Within r²SCAN+U, the (110) face of FeSbO2F2 (space group C2/c) (outermost layer a half layer of F, subsurface a half layer of Fe, F, a half layer of F and SbO) is found to have a μ_loc (topmost Fe atoms) of 3.75 Bohr magnetons.
The (10-10) surface of EuAgP (space group P63/mmc) (ending in half a plane of Eu over AgP) was studied in DFT-r2SCAN, where its μ_loc (topmost Eu atoms) equals 6.87 Bohr magnetons.
The (001) surface of mackinawite (FeS) (space group P4/nmm) (ending in S over 2 Fe) was studied in r²SCAN+rVV10, where its μ_loc (topmost Fe atoms) equals 2.93 Bohr magnetons.
Within DFT-r2SCAN, the (101) face of BaLa2FeS5 (space group I4/mcm) (outermost layer a half layer of S, subsurface La) is found to have a μ_loc (topmost Fe atoms) of 3.35 Bohr magnetons.